Calculated properties

Task: estimate the r²SCAN result for a neutral missing Cu atom in Cu2Sc5 [C2/c] (supercell size: 28 atoms, chemical potential limit: Sc-rich).
Answer: E_f 0.9 eV

Task: estimate the r2SCAN+D3(BJ)+SOC result for a neutral missing S atom (site 4 of 5) in Pt4SnS10 [C2/m] (30-site supercell, all Δμ = 0 relative to the elemental phases) (remark: doubtful: it includes the strain energy of another functional's geometry).
Answer: E_f 2.4 eV

Task: estimate the PBEsol+D3 result for a neutral missing Ga atom (site 2 of 4) in Al2Ga4PAs5 [Pm] (24-site supercell, all Δμ = 0 relative to the elemental phases) (remark: doubtful).
Answer: E_f 3.6 eV

Task: estimate the GGA-PBEsol result for a neutral missing S atom (site 2 of 4) in Zn5MgS4Se2 [P3m1] (36-site supercell, all Δμ = 0 relative to the elemental phases).
Answer: E_f 3.8 eV

Q: What does HSE give for neutral antisite Cu on the Pt sublattice (site 3 of 4) in Sn2CuPt9 [P4/mmm] (24-site supercell, all Δμ = 0 relative to the elemental phases) (remark: doubtful: it includes the strain energy of another functional's geometry)?
A: The E_f is 0.0 eV.

Q: What does WC give for a neutral missing O atom (site 2 of 2) in NiMg5O6 [C2/m] (36-site supercell, all Δμ = 0 relative to the elemental phases) (remark: doubtful: it includes the strain energy of another functional's geometry)?
A: The E_f is 6.0 eV.

Task: estimate the MACE-MPA-0 (machine-learned potential) result for a neutral O vacancy in PrBi2O4I [P4/mmm] (32-atom cell, from the pure elements).
Answer: E_f 3.5 eV

Q: What does r2SCAN+rVV10 give for a neutral Pt vacancy (3-fold site) in Pt2S3 [R-3m] (40-atom cell, Pt-rich)?
A: The E_f is 2.6 eV.

Task: estimate the BEEF-vdW result for neutral interstitial C in Zn2CuBa [R-3m] (32-site supercell, all Δμ = 0 relative to the elemental phases) (remark: doubtful: it includes the strain energy of another functional's geometry).
Answer: E_f 2.0 eV

Task: estimate the r²SCAN result for a neutral missing Pd atom (site 1 of 5) in AgPd14Hf [P4/mmm] (32-site supercell, all Δμ = 0 relative to the elemental phases).
Answer: E_f 1.6 eV

Q: What does SevenNet-0 (machine-learned potential) give for neutral interstitial Cu in Sn3HfO8 [P2] (24-site supercell, all Δμ = 0 relative to the elemental phases) (remark: doubtful)?
A: The E_f is 3.5 eV.

Q: What does PET-OMat-S (machine-learned potential) give for a neutral Ta-on-Co antisite in Ti2Ta2Co [I4/mmm] (25-atom cell, from the pure elements) (remark: doubtful: it relaxed to a cell whose proportions differ from the given one's by over 8%)?
A: The E_f is 1.7 eV.

Task: estimate the GGA-PBEsol result for a neutral Mo-on-Pd antisite (next to 2 Mg, 2 Mo and 8 Pd) in MgMoPd6 [P4/mmm] (32-atom cell, from the pure elements).
Answer: E_f 0.9 eV

Q: What does DFT-LDA give for a neutral native Te interstitial in ordered Hg0.25Zn0.75Te [Pmm2] (32-site supercell, all Δμ = 0 relative to the elemental phases)?
A: The E_f is 2.4 eV.

Task: estimate the optB88-vdW result for a neutral In interstitial in In5GaS8 [I-4] (28-atom cell, from the pure elements) (remark: doubtful: it includes the strain energy of another functional's geometry).
Answer: E_f 1.0 eV

Task: estimate the PET-MAD-S 1.6 (machine-learned potential) result for a neutral native P interstitial in Cu2MgCaP2 [P-3m1] (24-site supercell, all Δμ = 0 relative to the elemental phases).
Answer: E_f 2.0 eV

Task: estimate the GGA-PBEsol result for a neutral missing S atom (next to 1 Sn and 2 Th) in SnThRb2S4 [P2/m] (32-site supercell, all Δμ = 0 relative to the elemental phases).
Answer: E_f 4.3 eV

Task: estimate the GGA-PBEsol result for neutral interstitial O in Zn2Au2MgBa [C2/m] (24-site supercell, all Δμ = 0 relative to the elemental phases).
Answer: E_f -3.2 eV

Task: estimate the r²SCAN result for a neutral S vacancy (site 1 of 4) in Zn4S2SeTe [P3m1] (48-atom cell, from the pure elements).
Answer: E_f 4.0 eV

Task: estimate the HSE result for a neutral native Ge interstitial in SrGeN2 [P2_1/c] (32-site supercell, all Δμ = 0 relative to the elemental phases).
Answer: E_f 4.3 eV

Task: estimate the GGA-PBEsol result for a neutral missing Hf atom (site 4 of 4) in ordered Hf1.5Ti0.5CN [C2/m] (48-site supercell, all Δμ = 0 relative to the elemental phases).
Answer: E_f 2.7 eV

Q: What does GGA-PBEsol give for a neutral missing Fe atom (next to 4 Co and 4 Fe) in Co2Fe3 [I4/mmm] (supercell size: 25 atoms, chemical potential limit: Fe-rich)?
A: The E_f is 1.9 eV.

Q: What does AM05 give for a neutral Sn vacancy in Mg4Au2Sn [R-3m] (28-atom cell, from the pure elements) (remark: doubtful: it includes the strain energy of another functional's geometry)?
A: The E_f is 0.4 eV.

Task: estimate the DFT-LDA result for a neutral missing As atom (site 1 of 2) in Ga3N2As [P3m1] (36-site supercell, all Δμ = 0 relative to the elemental phases) (remark: doubtful: it includes the strain energy of another functional's geometry).
Answer: E_f -1.6 eV